{"formula": "SrV3O8", "sg": "P2_1/m, No. 11", "xc": "SevenNet-0 (machine-learned potential)", "remark": "without LO-TO splitting", "top zone-centre optical mode [1/cm]": 936}
{"formula": "BaYCuS2Te", "sg": "Cmcm, No. 63", "xc": "PET-OMAD-S (machine-learned potential)", "remark": "without LO-TO splitting", "top zone-centre optical mode [1/cm]": 273}
{"formula": "Ba2AgNiSb2", "sg": "P-6m2, No. 187", "xc": "DFT (PBEsol)", "remark": "without LO-TO splitting", "top zone-centre optical mode [1/cm]": 192}
{"formula": "SrAg2Ga3", "sg": "P6/mmm, No. 191", "xc": "PET-OMat-S (machine-learned potential)", "remark": "without LO-TO splitting", "top zone-centre optical mode [1/cm]": 190}